Simulation summary

Calculations on a surface Ru atom (bonded to 2 H and 9 Ru, and to F of the adsorbate; level with the adsorbate-free surface's top heavy atom; one of 3 alike) beside reacted XeF2 (split into Xe (with no bond to the surface), F (on Ru) and HF (with H from the slab, with no bond to the surface)) on ruthenium (0001) bearing a complete H adlayer in the fcc positions (coverage 0.99 per nm²) with r2SCAN on r2SCAN+rVV10 geometries (remark: other products may be lower) yield a Bader charge of Ru (ground state) of 0.29 e and a Bader charge of Ru (with the core hole, counting its charge) of -0.03 e.